Simulation summary

Compound, Symmetry, Functional, Cell volume per atom [A^3/atom]
Li4Cd3ZnP4, P-4m2, r²SCAN, 18.0